First-principles data

TASK run on HfSrSi2O7 [Cmcm] finished: conduction-band effective mass = 1.72 m_e